PBEsol predicts that the (122)-oriented twin boundary within monoclinic HfO2 (remark: from thin grains and few k-points, so it can be tenths of an eV off) has a topmost occupied level with respect to the bulk VBM of 0.05 eV and a lowest unoccupied level measured from the bulk CBM of 0.11 eV.

rev-vdW-DF2 predicts that the surface reaction Si3H8_ads + Cl_ads → SiH3SiH2SiH2_ads + HCl_ads on Ru/Si-terminated CsCl-structure RuSi(110) (remark: this method missed its lab check; an adsorbate has partly split) has an activation energy relative to the separately adsorbed reactants of 1.11 eV.

ωB97M-V without VV10//ωB97X-D3(BJ) predicts that gaseous PH2(OtBu) (name: (tert-butoxy)phosphine) has a molecular dipole moment of 2.09 D.

LDA gives rutile TiO2 ((100) film at -1% biaxial strain, space group Pnnm, the ideal rutile cell's axes) (remark: not checked against measurements) a lattice parameter a of 4.611 Å, a lattice parameter b of 4.506 Å, a unit cell parameter c of 2.890 Å and a unit-cell volume per formula unit (V/Z) of 30.02 Å³.

r2SCAN gives cubic aluminum (No. 225) (in tension along [100], other stresses relaxed) (remark: past the first instability in r2SCAN) a d_min(Al–Al) at peak stress (neighbor pairs of the unstrained lattice) of 2.7 Å and a max. Al-Al interatomic distance at max. stress (zero-strain neighbor list) of 3.22 Å.

transition-state theory on r2SCAN+rVV10 predicts that the reaction HfCp(NMe2)3 → C11H22HfN3* + H* (by C-H scission; HfCp(NMe2)3 = (cyclopentadienyl)tris(dimethylamido)hafnium) at a full inhibitor layer of 3-hexyne (bound by hexyne → C6H9* + ½ H2; 2.7 per nm²) on clean (111) surface of copper (1.48 nm² cell, gas at 10 Pa) (remark: not checked against measurements; a product has no bond to the surface, and might desorb; an unconfirmed saddle; the inhibitors move aside, over an unknown barrier; with estimated vibrations) has a log10(k_−1/s⁻¹) for the reverse step at 250 °C of 10.2.

r2SCAN ΔSCF on HSE06 geometries predicts that an N atom (bonded to 2 Si at 1.74 to 1.76 Å and 1 Ga at 1.90 Å; 3.0 Å from the defect's centre; 1.1 Å into the amorphous Si3N4 from the interface at the Ga face (0001) of GaN) at an N vacancy (charge +1; 1.4 Å into the GaN from the interface at the Ga face (0001) of GaN) in a stack of slab of GaN with Si3N4-covered polar faces (remark: atoms' shifts narrowly missed their lab check; one small model of the interface; includes this model's interface dipole) has an EB(N 1s) − ⟨EB⟩(N 1s inside defect-free GaN) of 0.28 eV.

binary-encounter-Bethe (BEB) theory on Hartree-Fock orbitals with an ωB97M-V threshold predicts that gaseous CuCl2 (name: copper dichloride) (remark: not checked against measurements; Hartree-Fock's electronic state may differ from DFT's) has an electron-impact TICS at 100 eV of 8.84 Å², an electron-impact TICS at 200 eV of 7.15 Å², an electron-impact TICS at 500 eV of 4.39 Å² and an electron-impact TICS at 1000 eV of 2.74 Å².